Calculated properties

Compound, Case, Functional, Remark, Result
adsorbed H atom on the Si-terminated TaSi2(10-12) surface precovered with 5.2 Cl atoms/nm², slab cell with a surface area of 1.53 nm², rev-vdW-DF2, -, "shortest H-Si distance (adsorbate H, surface Si) 1.51 Å"
"In-Ga-Zn oxide (amorphous, 1:1:4 metal atomic ratio)", "Zn atom (bonded to 4 O; 3.68 Å from the defect) at interstitial H (charge -1; as H on metal; nearest metals Zn at 1.6 Å, Zn at 1.8 Å, Zn at 2.7 Å, Zn at 3.0 Å and Ga at 3.1 Å)", r2SCAN meta-GGA, "not checked against measurements; a learned potential made the glass; usually not the lowest form at this charge; without the cell's charged background, about 0.2 eV higher per unit of positive charge; with the core hole its sign may differ", initial-state Zn 1s core-level binding energy shift relative to the Zn average in the defect-free film -0.36 eV; initial-state zinc 1s core-electron binding energy minus that of the same atom without the defect 0.05 eV
HCOOH* dissociation to COOH* and H* on the Ir(211) surface with 1.6 preadsorbed EtCp ligands per nm², slab cell with a surface area of 1.82 nm², harmonic transition-state theory on RPBE//rev-vdW-DF2, -, "log10(kf/s⁻¹) at 200 °C 9.8; log10(kf/s⁻¹) at 300 °C 10.3; log10(kf/s⁻¹) at 400 °C 10.7; 300 °C reverse rate constant per site at unit coverages, log10(k/s⁻¹) 0.7"
the reaction CoH(PF3)4* → Co(PF3)4* + H* on Co/Si-terminated CoSi2(110), -, optB88-vdW//rev-vdW-DF2, the same calculation in rev-vdW-DF2 missed its lab check, "forward barrier Ea,fwd, referenced to the adsorbed reactant 0.54 eV; apparent activation barrier, referenced to the gas-phase reactant -0.21 eV"
SiO2 on Si(001), O atom (bonded to 1 P at 1.64 Å and 1 Si at 1.64 Å with an angle of 152°; bonded to the added P; 0.7 Å into the Si from the interface) at a Si dangling bond (backed by two Si and one O) with P in place of the Si (charge 0; 1.1 Å into the Si from the interface) in a stack, HSE06 hybrid DFT, one small model of the interface, net charge on O from ground-state IAO population analysis -0.85 e
isolated slab with 6 metal-atom layers built from bulk P21/c Hf0.5Zr0.5O2 in the (001) orientation, "Hf and Zr planes in alternation, 2×1 cell, bare slab, 2 Ga substituted for Hf and 1 O vacancy per 53 Å² cell, dopants in the next-to-surface cation layer of the pre-doping lower-vacuum-level face", r2SCAN+rVV10, this method missed its lab check; includes a lasting rearrangement of the host; the doped film is only metastable with the dopants in the middle, "Ga segregation energy relative to the film centre, negative when favourable -0.202 eV per Ga"
tetragonal HfO2 in P42/nmc with Y at 6.25% and Ce at 3.12% of the cation sites and O vacancies at 1.56% of the O sites for charge neutrality, "zero stress, one Hf29Y2CeO63 special quasirandom structure (SQS)", r2SCAN+rVV10, "the tetragonal cell is distorted, and is tetragonal only on average", crystallographic density 10.084 g/cc; effective polar phonon frequency 214 1/cm
a-In-Zn-O (cation ratio In:Zn = 1:1), "O atom (bonded to 4 In; 2.76 Å from the defect) at an O vacancy holding two H (charge +2; as one H on metal and a hydroxyl; the missing O was bonded to 3 In and 1 Zn; nearest metals Zn at 1.8 Å, In at 2.2 Å, In at 2.3 Å, In at 2.8 Å and In at 3.0 Å)", r2SCAN meta-GGA, "not checked against measurements; a learned potential made the glass; without the cell's charged background, about 0.2 eV higher per unit of positive charge; with the core hole its sign may differ", initial-state O 1s core-level binding energy shift relative to the O average in the defect-free film 0.54 eV; initial-state oxygen 1s core-electron binding energy minus that of the same atom without the defect 0.17 eV
gas-phase protolysis TaH3Cp2 + HCOOH → TaH2(HCOO)Cp2 + H2, -, PW6B95-D3(BJ)//ωB97X-D3(BJ), the same calculation in ωB97M-V missed its lab check on activation energies, 298 K activation enthalpy for the singlet channel measured from the separated-reactant asymptote 77.7 kJ mol⁻¹
bare InAs(110), "surface In atom (bonded to H and 3 As; 0.1 Å below the adsorbate-free surface's top heavy atom) beside the adsorbed product of the step H2 → H* + H* (H2 dissociates at a bond to H), coverage 0.64 per nm²", r2SCAN on r2SCAN+rVV10 geometries, the product may have lower forms, ground-state partial charge on In from Bader analysis 0.86 e; Bader charge of In with the core hole (hole charge included) 1.01 e
B on Si's site with added H near the interface of pseudomorphic Si0.75Ge0.25 on Si(001), 3.4 Å into the Si from interface 1, HSE06 hybrid DFT, one site in one model; the passivant doesn't stay bonded at the defect; this method missed its lab check, "isotropic hyperfine coupling constant A_iso of the 1H nucleus with the most spin density, charge state -1 517.8 MHz"
Ge(001)-2x1:H, "neutral Bi atom on Ge's site, in-plane supercell area 1.28 nm²", RPBE//r2SCAN+rVV10, r2SCAN+rVV10 missed its lab check; a structure isn't fully relaxed, energy change on moving the atom from the ninth to the second layer -0.21 eV
the reaction Ru(CH3)Cp(CO)2* → Ru(CH2)Cp(CO)2* + H* on Ru(0001) precovered with 1.9 (Cp) per nm², 1.59 nm² cell, harmonic transition-state theory on r2SCAN+rVV10//rev-vdW-DF2, "the same calculation in rev-vdW-DF2 missed its lab check on clean surfaces' barriers; may be too fast, as any rise to the separated fragments isn't counted", log10(kf/s⁻¹) at 200 °C 8.3; log10(kf/s⁻¹) at 300 °C 9.1; log10(kf/s⁻¹) at 400 °C 9.6; log10 of the unblocked reaction probability per gas-surface encounter at 300 °C (no blocking by the layer) 0.0
bare anatase-phase TiO2 (101) substrate, "surface Ti atom (bonded to 5 O, and to S of the adsorbate; 0.8 Å below the adsorbate-free surface's top heavy atom) beside intact adsorbed thiophene, at a coverage of 0.86/nm²", r2SCAN ΔSCF on r2SCAN+rVV10 geometries, "its lab check passed, but had no case like this; its calibration, in a metal, may not carry over; less sure, as electrons probably drifted into a level that the hole pulls down; less sure for a transition metal in a compound", "EB(Ti 2p3/2) (adsorbate-free surface E_vac = 0, calibrated to one experimental line) 463.26 eV"
O vacancy near the interface of SiO2 on Si0.5Ge0.5(001) strained to Si, "0.9 Å into the Si0.5Ge0.5 from interface 1, total charge 0, reaction: among the atoms of Si-Si + NH3, a step that breaks N-H and forms Si-H", HSE06 hybrid DFT, one path at one site in one model; not checked against measurements, reaction energy -0.38 eV
beta-SiC, "complex formed by antisite carbon on the silicon sublattice and antisite carbon on the silicon sublattice (C_Si–C_Si), 3C polytype, charge +1, spin 1/2, about Cs symmetry, nucleus: Si with 4 C at 1.88 to 1.92 Å, 4.3 Å from the atom with the most spin", HSE06 hybrid DFT, the isotropic part lacks core polarization, ²⁹Si A-tensor principal component of least magnitude -10.9 MHz; ²⁹Si principal hyperfine coupling constant (intermediate in magnitude) -11.2 MHz; silicon-29 hyperfine interaction along the principal axis of strongest coupling -17.1 MHz